Pb2CdSn3Te6 (P4/mmm) by PBE → mean atomic volume 33.4 Å^3/atom
monoclinic GeSi₂N₄ (Pm, no. 6), (100) plane strained biaxially by -0.75% by HSE06@PBE → calculated E_g (direct) 5.135 eV